DFT results

Within transition-state theory on ωB97M-V//r2SCAN+rVV10, tetrakis(dimethylamido)hafnium adsorbed on a full inhibitor layer of butyl(dimethylamino)dimethylsilane (bound by SiMe2(nBu)(NMe2) + H* → SiC6H15* + C2H7N; 2.5 per nm²) on amorphous HfO2 with 6.7 OH per nm² (1.19 nm² cell) (remark: not checked against measurements; one patch of a glass that a learned potential made; with estimated vibrations) is found to have a log10(k_des/s⁻¹) for molecular desorption at 150 °C of 10.3 and a log10(k_des/s⁻¹) for molecular desorption at 250 °C of 12.0.
Within transition-state theory on optB88-vdW//r2SCAN+rVV10, MoO2Cl2 adsorbed on a full inhibitor layer of aniline (bound by aniline → C6H6N* + ½ H2; 3.4 per nm²), less one molecule per cell, on bare WC(0001), ending in W (0.88 nm² cell, gas at 10 Pa) (remark: not checked against measurements; the layer has a lower form; with estimated vibrations) is found to have a lg θeq for molecular adsorption at 400 °C, with no reactions considered of 0.0.
Within optB88-vdW//r2SCAN+rVV10, HfCl4 adsorbed on a full inhibitor layer of imidazole (bound by imidazole → C3H3N2* + ½ H2; 4.4 per nm²) on bare Ru(0001) (1.57 nm² cell) (remark: not checked against measurements) is found to have a molecular adsorption energy, E(surface + molecule) − E(surface) − E(molecule) of -1.62 eV.
Within transition-state theory on HSE06-D3(BJ)//r2SCAN+rVV10, the reaction C4H11O2Si* + H2O → C4H12O3Si + H* at a full inhibitor layer of butyltrihydroxysilane (bound by Si(nBu)(OH)3 + H* → SiC4H11O2* + H2O; 2.8 per nm²) on amorphous SiO2 with 4.1 OH per nm² (1.45 nm² cell, gas at 10 Pa) (remark: r2SCAN+rVV10 missed its lab check on layers' densities and losses; one patch of a glass that a learned potential made; the slab has a lower form) is found to have an activation energy of the reaction from the adsorbed state, from the local Arrhenius slope at 250 °C of 1.66 eV, a base-10 logarithm of the unimolecular rate constant from the adsorbed state in s⁻¹ at 250 °C of -4.6, a log10 of the back-reaction rate constant in s⁻¹ at 250 °C of 1.5, an Arrhenius desorption energy E_des of the gaseous product, T = 250 °C of 1.19 eV, a log10 of the rate coefficient for desorption of the gaseous product in s⁻¹ at 250 °C of 8.4 and a log10 of the reactive uptake coefficient at 250 °C of -14.5.
The reaction MoO2Cl2 → MoO2Cl2* (between the inhibitors) at a full inhibitor layer of butanethiol (bound by BuSH → C4H9S* + ½ H2; 6.1 per nm²), less one molecule per cell, on bare W(110) (1.48 nm² cell) was studied in optB88-vdW//r2SCAN+rVV10 (remark: not checked against measurements; the inhibitors move aside, over an unknown barrier; the reference layer relaxed to a lower form; the top may be a constrained point on the way into the layer), where its ETS − E(separated reactants) equals -0.80 eV.
The reaction [C4H4N]* + Mo(CO)6 → [C4H4N]Mo(CO)5* + CO at a full inhibitor layer of pyrrole (bound by pyrrole → C4H4N* + ½ H2; 3.9 per nm²) on pristine TiN(100) (1.78 nm² cell) was studied in r2SCAN+rVV10 (remark: not checked against measurements; other bonds change too), where its adsorbed-product state energy with respect to the isolated reactants equals 0.20 eV and its net reaction energy with reactants and products at infinite separation equals 0.22 eV.
The reaction HfCpCl3 → Hf(C5H5)Cl2* + Cl* (HfCpCl3 = trichloro(cyclopentadienyl)hafnium) at a full inhibitor layer of acetic acid (bound by AcOH → C2H3O2* + ½ H2; 6.7 per nm²) on Cu (111), bare (1.48 nm² cell, gas at 10 Pa) was studied in transition-state theory on optB88-vdW//r2SCAN+rVV10 (remark: not checked against measurements; an unconfirmed saddle; the inhibitors move aside, over an unknown barrier; the product can fall back, so it assumes a further step that takes 1 s; with estimated vibrations), where its log10(net TOF / s⁻¹) at 150 °C, without competing reactions equals -6.4, its log10(net TOF / s⁻¹) at 250 °C, without competing reactions equals -5.7 and its log10(net TOF / s⁻¹) at 350 °C, without competing reactions equals -6.8.